Calculated properties

According to r²SCAN, an H atom (neighbours Ga at 1.57 Å (which has 4 O); nearest O at 2.74 and 2.82 Å) at an O vacancy holding one H (charge -1; as H on metal; the missing O was bonded to 1 In and 2 Ga; nearest metals Ga at 1.9 Å, In at 2.0 Å, Ga at 2.4 Å, Ga at 3.4 Å and Ga at 3.6 Å) in indium gallium oxide (amorphous, 1 In per 5 Ga) (remark: such values missed their lab check, which had only other elements; a learned potential made the glass; metals trap two of the electrons, and in HSE06 such forms are almost never as stable as charge +1) has a quadrupole coupling C_Q of ²H of 0.072 MHz and a field-gradient asymmetry η of 0.06.

At the transition-state theory on rev-vdW-DF2//r2SCAN+rVV10 level, the reaction [C2H3O2]* + Ru(tmm)(CO)3 → [C2H3O2]Ru(tmm)(CO)2* + CO (Ru(tmm)(CO)3 = tricarbonyl(trimethylenemethane)ruthenium) at a full inhibitor layer of acetic acid (bound by AcOH + OH* → C2H3O2* + H2O; 5.4 per nm²), less one molecule per cell, on a-Al2O3 with a surface OH coverage of 7.2 per nm² (1.11 nm² surface unit cell, gas-phase pressure of 10 Pa) (remark: not checked against measurements; one patch of a glass that a learned potential made; the reference layer relaxed to a lower form; the slab has a lower form; with estimated vibrations) shows a Arrhenius activation energy of desorption of the gaseous product (250 °C) of 0.26 eV and a log10 of the rate constant of desorption of the gaseous product in s⁻¹ (250 °C) of 12.6.

According to ωB97M-V/SMD//B3LYP-D4, the third transition state in the aqueous cleavage of the Si-O bond of Si(OH)3-OAs(OH)2 (a cluster model of arsenic-doped oxide) by HF with H3O⁺ (3 further explicit waters, etchant at 1 mol/L, its parts already together, associative path; at this point: H transfer) has a Si-O Wiberg bond order (bond to the leaving group) of 0.49, an intrinsic atomic orbital charge on the central Si of 1.91 e and an intrinsic atomic orbital charge on the leaving O of -0.85 e.

According to r2SCAN+rVV10, InMe3 adsorbed on β-Si3N4(0001) with 6.0 F and 6.0 NH per nm² (adsorbed as the whole molecule, 0.67 per square nanometre) has a shortest bond from adsorbate In to surface F of 2.49 Å and a largest change in In-C bond length on adsorption of 0.018 Å.